[r²SCAN+rVV10 with HSE06 band edges] cubic BAs(110) contacted by Chevrel-phase Mo3Te4(10-11) (remark: this method failed a lab check: a barrier's change between two metals on one substrate): electron barrier = 1.21 eV, hole barrier = 0.55 eV